Computed values

## MoTiN (P3m1), (11-20) facet, 4.5 Å thick film
DFT-r2SCAN results
density of states within about 0.2 eV of the Fermi energy: 0.520 states/eV per atom